DFT results

With DFT (PBEsol), we obtain for PtNiAl$_2$ (No. 119) a density of states within about 0.2 eV of the Fermi level of 0.238 states/eV per atom, a mean Fermi velocity of 7.778 10⁵ m/s and an energy relative to the Fm-3m structure of 46.31 meV/atom.
Calculations on MgLa$_2$ (No. 139) (pressurized to 3 GPa) with BEEF-vdW yield a density of states within about 0.2 eV of the Fermi level of 1.216 states/eV per atom and a mean Fermi velocity of 3.310 10⁵ m/s.
With DFT-LDA, we obtain for NbIr$_2$Co (No. 123) a density of states within about 0.2 eV of the Fermi level of 0.515 states/eV per atom and a mean Fermi velocity of 4.953 10⁵ m/s.
Calculations on Mg$_6$MnAs$_2$ (No. 189) with DFT (PBEsol) yield a density of states within about 0.2 eV of the Fermi level of 0.601 states/eV per atom, a spin polarisation near the Fermi level of -50.04 %, a largest spin moment on one atom of 3.399 μB, a magnetocrystalline anisotropy (positive for an easy axis) of 0.003 meV/atom, a magnetocrystalline anisotropy per volume (positive for an easy axis) of 0.026 MJ/m³ and an orbital moment of the most magnetic element of 0.033 μB.
With BEEF-vdW, we obtain for MgGa$_2$Te$_4$ (No. 97) a density of states within about 0.2 eV of the Fermi level of 0.111 states/eV per atom.
With r2SCAN+rVV10, we obtain for La$_4$TiAsTe$_2$ (No. 10) a density of states within about 0.2 eV of the Fermi level of 0.532 states/eV per atom, a spin polarisation near the Fermi level of -7.89 % and a largest spin moment on one atom of 2.559 μB.
Calculations on MnPdN$_2$ (No. 122) (uniaxial strain ε = -3.6% along [100]) with r2SCAN meta-GGA yield a density of states within about 0.2 eV of the Fermi level of 0.720 states/eV per atom, an energy relative to the unstrained cell of 2.640 meV/atom and a uniaxial stress, positive in tension of -3.059 GPa.
Calculations on SrPd$_2$Si$_2$ (No. 129) ([001], [110] shear strain component = +3.38%) with DFT-LDA yield a density of states within about 0.2 eV of the Fermi level of 0.464 states/eV per atom.
Calculations on BaPdAs (No. 187) with GW (G0W0@PBEsol) (remark: doubtful: the average over energy may be far from the value at the Fermi level itself, and can even change the other way) yield a density of states within about 0.2 eV of the Fermi level of 0.641 states/eV per atom.
Calculations on Co$_3$CuIn$_2$ (No. 156) with optB88-vdW yield a density of states within about 0.2 eV of the Fermi level of 1.112 states/eV per atom, a spin polarisation near the Fermi level of -66.54 % and a largest spin moment on one atom of 1.518 μB.
Calculations on Fe$_5$Al$_3$ (No. 229) (under biaxial strain of +2% in the (001) plane, other dimensions fixed) with HSEsol yield a density of states within about 0.2 eV of the Fermi level of 0.252 states/eV per atom, a spin polarisation near the Fermi level of -8.72 % and a largest spin moment on one atom of 3.040 μB.
Calculations on CrB-type VB (Cmcm) (-1.5% uniaxial strain along [010]) with mBEEF yield a density of states within about 0.2 eV of the Fermi level of 0.275 states/eV per atom, a mean Fermi velocity of 4.000 10⁵ m/s, an energy relative to the unstrained cell of 4.179 meV/atom and a uniaxial stress, positive in tension of -10.91 GPa.